Calculations on aqueous [Ga(C6H5O)(H2O)5]²⁺ (octahedral, singlet, ligand bound by 1 phenolic O; ligand, in any protonation state: phenolate) with ωB97M-V/SMD//B3LYP-D4 with 12 explicit outer waters yield a total outer-water charge (IAO) of 0.72 e.